{"formula": "NiCu3", "sg": "P4/mmm, tetragonal", "case": "neutral O interstitial defect (O_{i}), 32 atoms per supercell", "xc": "BEEF-vdW", "density of states within about 0.4 eV of the Fermi level [states/eV per atom]": 0.688}